DFT results

[SevenNet-0 (machine-learned potential)] SrCaZrPbO6 [R3, no. 146]: average volume per atom = 14.6 Å³/atom
[AM05] AcAg2BSeS3 [P1, no. 1] (remark: doubtful: it includes the strain energy of another functional's geometry): E_form = -0.79 eV/atom
[N12] Sn3GeO8 [P-4m2, no. 115], ε_biax = +1% in the (110) plane: calculated Eg^dir = 1.589 eV
[PBEsol] Ta2AsP [R3m, no. 160] (remark: without LO-TO splitting): highest optical phonon frequency at Γ = 377 cm^-1